1. Zr (space group Fm-3m): DFT (PBEsol) mean density of states in a window of roughly ±0.4 eV centred on E<sub>F</sub> 1.405 states/eV per atom
2. CaInAlO<sub>4</sub> (space group R3m): DFT (PBEsol) m<sub>e</sub>* 0.32 m0
3. TiMoCN (space group P3m1), substitutional silicon on the carbon site (SiC) (site 2 of 2), 1 in 8: DFT (PBEsol) energy of substitution 2.14 eV
4. HgZnSeTe (space group P3m1): LAK harmonic average of the effective mass of holes over crystal directions 0.116 m0
5. LuBa<sub>2</sub>Cu<sub>3</sub>O<sub>6</sub> (space group P4/mmm), (101) face, 7.2 Å film: DFT (r2SCAN) mean nearest-neighbour distance 2.013 Å, slab thickness d between the centres of the outermost atoms 5.968 Å, closest atom–atom distance 1.783 Å
6. CdTe (space group Imm2), substitutional arsenic on the tellurium site (AsTe), under +1% of biaxial strain in the (110) plane, 1 in 16: DFT (PBEsol) lattice parameter a 4.493 Å, b-axis lattice constant 4.637 Å, c-axis length 6.558 Å, average distance from the dopant site to its 4 nearest neighbors 2.590 Å, relative variation of the volume per atom -1.183 %
7. Rb<sub>2</sub>PtC<sub>2</sub> (space group P-3m1), (11-20) face, 11.0 Å film: DFT (PBE) ionization energy 2.03 eV
8. ordered Sc<sub>0.5</sub>Ga<sub>0.5</sub>N (space group R-3m), (10-10) face, 5.4 Å film: DFT (PBE) (remark: doubtful: it includes the strain energy of another functional's geometry) specific surface energy 1.33 J m⁻²
9. IrPd<sub>2</sub>NiGe<sub>2</sub> (space group P-4m2), (001) face, 19.3 Å film: PET-OMat-S (machine-learned potential) specific surface energy 1.08 J m⁻²
10. Cu<sub>2</sub>InGaO<sub>4</sub> (space group P-3m1), (10-10) face, 5.4 Å film: rSCAN electron affinity (EA) 4.48 eV
11. TaC (space group I4/mmm), under -2% of biaxial strain in the (001) plane: DFT (PBE) lattice parameter a 3.103 Å, c-axis length 4.516 Å
12. CdSnBr<sub>4</sub> (space group C2/m): DFT (LDA) (remark: doubtful: it includes the strain energy of another functional's geometry) formation energy from the elements -1.05 eV atom⁻¹
13. ZnSe, (110) face, 12.0 Å film: hybrid DFT (HSE06) calculated direct band gap 2.888 eV; vs measured: bulk ZnSe (F-43m): band gap 2.8 eV (0 K)
14. Re<sub>3</sub>Ir (space group I4/mmm), (100) face, 5.8 Å film: PET-MAD-S 1.6 (machine-learned potential) specific surface energy 3.89 J m⁻²
15. GaAl5N6 (space group P31m): DFT (PBEsol) calculated energy band gap 3.71 eV
16. LaOs<sub>2</sub>Si<sub>2</sub> (space group I4/mmm), (100) face, 6.3 Å film: WC workfunction 3.84 eV